Calculated properties

* BaCu2GeS3Se (P1): DFT (PBEsol) calculated largest spacing between adjacent energy levels near the Fermi level 0.803 eV, calculated occupied-unoccupied gap 0.803 eV
* NpAl₃ intermetallic (Pm-3m): DFT (LDA) highest spin magnetic moment among all atomic sites 3.402 μ_B [experiment: ordered moment 1.2 μB (AuCu3 type, for Np, neutron diffraction or Mössbauer)]
* fergusonite lutetium tantalate (C2/c), Cd-on-Ta substitution (CdTa), 25% Cd-doped: WC total spin magnetic moment of the cell 3 μ_B, highest spin magnetic moment among all atomic sites 0.641 μ_B
* Cu₁₁Al intermetallic (P-62m), Au-on-Cu substitution (AuCu) (site 4 of 4), substitution level 1/33: DFT (LDA) (remark: doubtful) DOS near E_F (about ±0.4 eV) 0.270 states/eV per atom